DFT results

r²SCAN+rVV10 run on C6H6LaNO8S (space group P-1) finished: energy above hull = 206 meV/atom, cohesive energy = 5.17 eV/atom, density = 2.67 g/cm³
r²SCAN+U+rVV10 run on trigonal AgBiMnCl₆ (space group P3̄1c) finished: energy above hull = 11 meV/atom, density = 4.27 g/cm³, formation energy with spin-orbit coupling = -1.131 eV/atom